Calculated properties

PBEsol on rescaled r2SCAN geometries run on TiSi₂ in Cmcm, No. 63, (001) cleavage, C49 structure, axes a < c < b, cut between atomic planes 1.78 Å apart, with Ti and Si outermost on both sides (remark: not checked against measurements) finished: relaxed work of separation (both faces together, in the 1×1 cell) = 3.61 J/m², rigid work of separation (both faces together, unrelaxed) = 3.82 J/m², peak traction (in rigid separation, estimated at r2SCAN's peak opening) = 35.6 GPa
r2SCAN+rVV10//rev-vdW-DF2 run on adsorbed N₂H₄ on Ru(10-15) bearing 1.2 preadsorbed 2,3-dimethylbutadiene (dmbd) molecules per nm², 1.69 nm² cell, dmbd: 2,3-dimethylbutadiene (remark: the same calculation in rev-vdW-DF2 missed its lab check on clean surfaces) finished: adsorption energy (negative if bound) = -2.06 eV
DD-PBE0 on HSE06 geometries run on MgO in Fm-3m, N on O's site next to N on O's site, charge +3, spin 1/2, about C2v symmetry, nucleus: Mg with 5 O at 1.97 to 2.13 Å and 1 N at 2.17 Å, 2.17 Å from the atom with the most spin, mean of 2 alike finished: quadrupole coupling eQVzz/h of ²⁵Mg = 1.45 MHz, net spin on the atom (in its Voronoi cell) = 0.021 electrons
r2SCAN meta-GGA run on F-decorated O vacancy near the SiO₂/Si(001) interface in model 3, 1.8 Å into the amorphous SiO2 from interface 1 (remark: one site in one model; one charge is only metastable; its depth differs with its charge; the same calculation in HSE06 missed its lab check) finished: transition level above valence band of Si (0/-1) = 0.80 eV
RPBE run on B1 TaC, substitutional Fe impurity at the Ta site (Fe(Ta)) (remark: not checked against measurements) finished: relaxation volume = -1.9 Å³, local moment on the solute = 2.9 μB, change in the total moment from the defect = 3.3 μB, slope of the formation energy with tensile biaxial strain in the (001) plane = 60 meV/%, slope of the formation energy with tensile strain under uniaxial stress along [100] = 26 meV/%
r2SCAN on HSE06 geometries run on alpha-Al2O3 in R-3c, Ni on Al's site, charge 0, spin 1/2, about C1 symmetry, nucleus: O with 3 Al at 1.84 to 1.94 Å and 1 Ni at 1.94 Å, 1.94 Å from the atom with the most spin (remark: the sign means little, as η is near 1) finished: quadrupole coupling eQVzz/h of ¹⁷O = -3.30 MHz
r2SCAN ΔSCF on r2SCAN+rVV10 geometries run on bare Rh(111), Al atom (bonded to 3 N, and to 3 Rh of the surface) of intact adsorbed Al(NMe2)3, coverage 1.01 per nm² (remark: its lab check passed, but had no case like this; its calibration, in a metal, may not carry over) finished: core-level Al 2p3/2 binding energy (from the Fermi level, calibrated to one measured line) = 73.39 eV
r2SCAN+rVV10//rev-vdW-DF2 run on the reaction SiHCl3* → SiHCl2* + Cl* on Si-terminated IrSi(011) (axes b < a < c) precovered with 19.1 Ir per nm², 1.57 nm² cell (remark: not checked against measurements; the surface itself rearranges; it may split as it lands; an adsorbed state may be short-lived) finished: reaction energy (each species adsorbed separately) = -1.59 eV